DFT results

rSCAN predicts that BaCaZn2Ge2 (space group P-3m1) (remark: doubtful: it includes the strain energy of another functional's geometry) has a heat of formation of -0.6 eV atom⁻¹.
r2SCAN+SOC predicts that AlB2-type MgB2 has a heat of formation of -0.2 eV atom⁻¹. As measured, it has a formation enthalpy of -13.3 kcal/mol, or -0.192 eV/atom (298 K).
HSE06 gives CdTa2O6 (space group Imm2) a heat of formation of -2.5 eV atom⁻¹.
PET-OMat-S (machine-learned potential) gives AlNi2Fe2 (space group R-3m) a heat of formation of -0.2 eV atom⁻¹.
r²SCAN gives ordered Hg0.2Cd0.8Se0.2Te0.8 (space group R3m) a heat of formation of -0.5 eV atom⁻¹.
OFR2 predicts that BeCu2GeSe4 (space group I-4) has a heat of formation of -0.4 eV atom⁻¹.
RPA@PBEsol predicts that CoNiCu2 (space group P4/mmm) (remark: doubtful: it includes the strain energy of another functional's geometry) has a heat of formation of 0.1 eV atom⁻¹.
PBEsol gives PtScAs (space group F-43m) a heat of formation of -1.1 eV atom⁻¹.
AM05 gives IrLi (space group P-6m2) a heat of formation of -0.1 eV atom⁻¹.
HSE06 gives Pt2B (space group P63/mmc) (remark: doubtful: it includes the strain energy of another functional's geometry) a heat of formation of -0.3 eV atom⁻¹.
r²SCAN gives Sc4PSb3 (space group Cmmm) a heat of formation of -1.2 eV atom⁻¹.
r²SCAN gives V2LuYSe8 (space group I-4) a heat of formation of -1.1 eV atom⁻¹.
LDA predicts that SrMgAg5 (space group I-4m2) (remark: doubtful: it includes the strain energy of another functional's geometry) has a heat of formation of -0.2 eV atom⁻¹.
rev-vdW-DF2 predicts that CuSr (space group R-3m) has a heat of formation of -0.1 eV atom⁻¹.
LDA predicts that SrAg2GeS4 (space group I222) has a heat of formation of -0.9 eV atom⁻¹.
OFR2 gives TaScB4 (space group P6/mmm) a heat of formation of -0.9 eV atom⁻¹.